First-principles data

Crystal  Symmetry  Case  experiment  Theory  Remark  Result
ordered W₀.₂₅Mo₀.₇₅Te₂  Pmm2  +1% uniaxial strain along [100]  -  GLLB-SC  -  computed smallest direct gap 1.218 eV
ordered Sn₀.₅Si₀.₅O₂  Cmmm  -  -  DFT-LDA  -  bulk modulus 262 GPa
CrPd₃ intermetallic  R-3m  -  -  r²SCAN  not the ground state; doubtful  net moment 0.85 μB per atom
Lu2Bi2AsCl  P3m1  -  -  PBE+D3(BJ)  -  volume 27.4 Å³ per atom
STeW  R3m  -  -  PBE+D3(BJ)  -  lowest optical phonon at the zone centre (negative if imaginary) 152.1 cm⁻¹
strontium difluoride (SrF₂)  Pnma  -  SrF2 (Fm-3m): formation enthalpy -1215 kJ/mol, or -4.198 eV/atom (298 K)  PET-MAD-S 1.6+D3(BJ) (machine-learned potential)  -  energy of formation -4.29 eV per atom
ZrTiCo2Sb2  P-4m2  -  -  BLYP  doubtful  mean electronic relative permittivity 20.65; long-wavelength refractive index (mean over directions) 4.545
titanium(II) sulfide (TiS)  P-6m2  -2% uniaxial strain along [0001]  -  GGA-PBEsol  -  mean transverse strain 0.610 %